Calculated properties

formula; symmetry; functional; remark; result
Ca3RuO6; R-3; r2SCAN meta-GGA; may be too low, without LO-TO splitting; largest phonon frequency in the Brillouin zone 710 cm⁻¹
CaSnB2S6; R-3, No. 148; r2SCAN meta-GGA; -; "largest phonon frequency in the Brillouin zone 877 cm⁻¹; frequency of the uppermost LO branch as q → 0 877 cm⁻¹; mean vibrational frequency 303 cm⁻¹; Debye temperature ΘD based on the mean phonon frequency ⟨ω⟩ 582 K; max. phononic bandgap width 358 cm⁻¹; zero-point vibrational energy 56.4 meV per atom"